{"formula": "Cu3Au-type Ni3Mn", "xc": "PBEsol", "density of states within about 0.4 eV of the Fermi level [states/eV per atom]": 1.131, "spin polarisation near the Fermi level [%]": 19.03, "largest spin moment on one atom [μB]": 3.050, "experiment": "ordered moment 3.2 μB (for Mn, ordered alloy)"}
{"formula": "Ga2Fe6N", "sg": "P4/mmm", "case": "O replacing N (ON), substituted fraction x = 1/4", "xc": "PBEsol", "density of states within about 0.4 eV of the Fermi level [states/eV per atom]": 0.929, "spin polarisation near the Fermi level [%]": -26.59, "net spin moment of the cell [μB]": 39.8, "largest spin moment on one atom [μB]": 2.230}